| Crystal | Space group | Method | Mean phonon thermal conductivity κ_ph at a temperature of 300 K [W/m·K] | Tr(κ_L)/3 at 300 K with zero isotopic mass variance [W/m·K] | experimental value |
|---|---|---|---|---|---|
| zincblende gallium antimonide | F-43m, No. 216 | PBEsol | 32.01 | 32.87 | thermal conductivity 33 W/(m K) (zincblende, 298 K) |